Simulation summary

formula	space group	case	theory	theoretical direct band gap [eV]
ScNaF4	R-3m	+2.4% uniaxial strain along [0001]	HSEsol	8.520